At the revPBE level, the (010) face of NbIrGe (space group Pnma) (slab thickness = 3.9 Å) shows a DOS near E_F (about ±0.2 eV) of 0.903 states/eV per atom.

At the PBE level, the (001) face of MnP-type NiSi (space group Pnma) (slab thickness = 11.0 Å) shows a DOS near E_F (about ±0.2 eV) of 0.394 states/eV per atom.

According to PBEsol+SOC, the (11-20) face of SrAlGe (space group P-6m2) (slab thickness = 12.9 Å) has a DOS near E_F (about ±0.2 eV) of 0.373 states/eV per atom.

At the PBE level, Be2GaTi3 (space group P-3m1) shows a DOS near E_F (about ±0.2 eV) of 0.761 states/eV per atom.

At the LDA level, PtNiSi2 (space group Pmc21) shows a DOS near E_F (about ±0.2 eV) of 0.230 states/eV per atom.

According to r2SCAN+rVV10, the (010) face of TiSi (space group Cmmm) (slab thickness = 8.4 Å) has a DOS near E_F (about ±0.2 eV) of 0.759 states/eV per atom.

At the PBE level, the (100) face of CoNiSi2 (space group P21) (slab thickness = 13.2 Å) shows a DOS near E_F (about ±0.2 eV) of 0.346 states/eV per atom.

According to PBEsol, the (001) face of WMo2 (space group Fmmm) (slab thickness = 6.6 Å) has a DOS near E_F (about ±0.2 eV) of 0.939 states/eV per atom.

At the PBEsol level, the (11-20) face of Cu2AsBr (space group P3m1) (slab thickness = 3.5 Å) (remark: doubtful) shows a DOS near E_F (about ±0.2 eV) of 0.252 states/eV per atom.

According to WC, the (010) face of NiCu3 (space group C2/m) (slab thickness = 7.5 Å) (remark: doubtful) has a DOS near E_F (about ±0.2 eV) of 0.457 states/eV per atom.

According to PBE, the (100) face of SnSb (space group I-4m2) (slab thickness = 8.9 Å) (remark: doubtful) has a DOS near E_F (about ±0.2 eV) of 0.438 states/eV per atom.

At the PBEsol level, ordered NiGe0.5Si0.5 (space group P21/m) shows a DOS near E_F (about ±0.2 eV) of 0.315 states/eV per atom.

According to PBE, a film with its surfaces parallel to the (101) planes of Al2Cu (about 8 Å thick, with zinc in place of the outermost copper) (remark: doubtful) has a DOS near E_F (about ±0.2 eV) of 0.366 states/eV per atom.

According to PBEsol, the (010) face of orthorhombic CuSe2 (slab thickness = 6.1 Å) has a DOS near E_F (about ±0.2 eV) of 0.506 states/eV per atom.

According to PBEsol, a film with its surfaces parallel to the (110) planes of CuAl (about 10 Å thick, with tin in place of the outermost aluminum) has a DOS near E_F (about ±0.2 eV) of 0.277 states/eV per atom.

According to PBEsol, the (010) surface of Ta2W3 (space group Fmmm) (9.1 Å film) has a DOS near E_F (about ±0.2 eV) of 0.707 states/eV per atom.

At the PBEsol level, Ni2GaSb (space group Pmn21) shows a DOS near E_F (about ±0.2 eV) of 0.317 states/eV per atom.

According to PBEsol, a film with its surfaces parallel to the (110) planes of PtAl (about 13 Å thick, with gallium in place of the outermost aluminum) has a DOS near E_F (about ±0.2 eV) of 0.378 states/eV per atom.

According to LDA, the (001) surface of GaNb4Se8 (space group F-43m) (10.4 Å film) has a DOS near E_F (about ±0.2 eV) of 0.393 states/eV per atom.

At the r2SCAN level, the (110) face of ordered Hf0.8Zr0.2C (space group C2/m) (slab thickness = 6.2 Å) shows a DOS near E_F (about ±0.2 eV) of 0.214 states/eV per atom.

According to PBE, the (010) surface of Ta2NbCN2 (space group Amm2) (4.6 Å film) has a DOS near E_F (about ±0.2 eV) of 1.026 states/eV per atom.

At the PBE+D3(BJ) level, a freestanding sheet of HfSnSe3Te (space group Cm) (layer count 1) shows a DOS near E_F (about ±0.2 eV) of 0.187 states/eV per atom.

According to WC, a film with its surfaces parallel to the (110) planes of TiO2 (about 13 Å thick, with selenium in place of the outermost oxygen) (remark: doubtful) has a DOS near E_F (about ±0.2 eV) of 0.209 states/eV per atom.

At the PBEsol level, the (010) face of AgCu2Sn (space group P21/m) (slab thickness = 9.0 Å) shows a DOS near E_F (about ±0.2 eV) of 0.286 states/eV per atom.